Calculated properties

Calculations on the (100) surface of In4AlN5 (I-4m2) (5.1 Å film) with HSE12 (remark: doubtful: the cells may differ in a second way, such as a distortion that only some of them made, so their differences needn't come from the stated change) yield a computed smallest direct gap of 1.577 eV. With PBEsol, we obtain for Pb substituting for In in Yb2Pd2In (P4/mbm) (1 in 6) (remark: doubtful) a density of states within about 0.4 eV of the Fermi level of 0.385 states/eV per atom. With r2SCAN, we obtain for La2PdNiCu (P21/m) a lattice constant a of 7.346 Å, a lattice constant b of 4.194 Å, a lattice constant c of 7.719 Å, a density of 7.704 g/cm³, a mean distance to the nearest neighbour of 2.725 Å and a β of the conventional cell of 113.4 °. With PBEsol, we obtain for SnPbSb2O4Cl2 (Amm2) a mean electron effective mass of 0.33 electron masses. Calculations on the Os_{Fe} defect in TiFeO4 (I-4m2, No. 119) (substituted fraction x = 1/5) with rVV10 (remark: doubtful) yield a density of states within about 0.4 eV of the Fermi level of 0.442 states/eV per atom, a spin polarisation near the Fermi level of -56.90 %, a net spin moment of the cell of 11.91 μB and a largest spin moment on one atom of 2.786 μB. With EAM (force field), we obtain for delta-Al3Ni2 (P-3m1, No. 164) a volume of 15.7 Å³ per atom. Calculations on the (001) surface plane of GeO2 (germanium dioxide) (C2/m, No. 12) (6.0 Å slab) with HISS yield an electron affinity of 4.65 eV. With r2SCAN, we obtain for the neutral Vac_{Ir} defect in MgIr4NiGa2 (P4/mmm, No. 123) (supercell size: 32 atoms) a density of states within about 0.4 eV of the Fermi level of 0.435 states/eV per atom, a spin polarisation near the Fermi level of -11.00 %, a net spin moment of the cell of 6.816 μB and a largest spin moment on one atom of 1.029 μB.